Calculations on the (100) surface of BaMg2AuZn in I4mm (4.5 Å film) with optB88-vdW yield a work function of 2.89 eV. With HSE12s, we obtain for Ti2Ni2Ga in P4/mbm a theoretical band gap of 0.00 eV. With r²SCAN, we obtain for ordered Cs0.4Li0.6At in C2/m a theoretical widest gap near the Fermi level of 3.492 eV and a theoretical gap between filled and empty levels of 3.492 eV. Calculations on a sulfur-on-selenium substitution (site 2 of 4) in KAsSe2 in Cc (substitution level 1/16) with B1WC yield a theoretical widest gap near the Fermi level of 2.444 eV and a theoretical gap between filled and empty levels of 2.444 eV. With MACE-MPA-0 (machine-learned potential), we obtain for Rb2Tl3AgO2S in Pmm2 (remark: doubtful: the cell and its end members may not have kept one structure) an energy of mixing from Rb5AgO2S and Tl5AgO2S in the P4/mmm structure of -16.94 meV/atom. Calculations on the neutral rubidium self-interstitial in Rb2PdH6 in Fm-3m (36-atom supercell) with r²SCAN yield a theoretical widest gap near the Fermi level of 3.606 eV and a theoretical gap between filled and empty levels of 0.000 eV. Calculations on the CsLiSnCl6(11-20) surface in P312 (film thickness 6.5 Å) with r²SCAN yield a surface energy of 0.07 J/m2. Calculations on MnFe2Co3 in Cmmm with r²SCAN yield a net moment of 2.41 μB/atom. Calculations on Si substituting for Bi in Sc6MnBi2 in P-62m (25% Si) with HSE06 yield a density of states within about 0.4 eV of the Fermi level of 0.291 states/eV per atom, a spin polarisation near the Fermi level of 16.47 %, a net spin moment of the cell of 2.385 μB and a largest spin moment on one atom of 4.012 μB. Calculations on a neutral manganese-on-lithium antisite (site 1 of 2) in Li2MnZrSe4 in P2/m (32-atom simulation cell, with respect to the elemental phases) with LDA (remark: not the ground state; doubtful: it includes the strain energy of another functional's geometry) yield a defect formation energy of 2.88 eV. Calculations on a (110)-cut slab of RuPdGa2 (about 9 Å thick, with indium in place of the outermost gallium) with v2-sregTM yield a theoretical band gap of 0.00 eV. With PET-OMat-S+D3(BJ) (machine-learned potential), we obtain for MgCu2TiS4 in I-4 a volume of 19.1 Å³/atom.